r2SCAN ΔSCF on HSE06 geometries gives an O atom (bonded to 2 Ga at 1.88 to 2.13 Å, 1 Al at 1.94 Å and 1 In at 2.42 Å; 2.8 Å from the defect's centre; 0.2 Å into the amorphous InGa3Zn2O8 from the interface) at an O vacancy with added Cl (charge +1; 0.8 Å into the amorphous InGa3Zn2O8 from the interface) in a stack of amorphous Al2O3 on amorphous InGa3Zn2O8 (remark: atoms' shifts narrowly missed their lab check; one small model of the interface) a core-level O 1s binding-energy shift (relative to the same atom without the defect) of 0.54 eV.
HSE06 ΔSCF on r2SCAN+rVV10 geometries gives a C atom (bonded to O and Mo, and to Si of the surface) of intact adsorbed Mo(CO)6 on clean Si(100)-p(2×2) surface with asymmetric dimers (coverage 0.85 per nm²) (remark: its lab check passed, but had no case like this; at best metastable, as a reacted form is lower; less sure, as electrons probably drifted into a level that the hole pulls down) a core-level C 1s binding energy (from the vacuum level of the adsorbate-free surface, calibrated to one measured line) of 290.71 eV.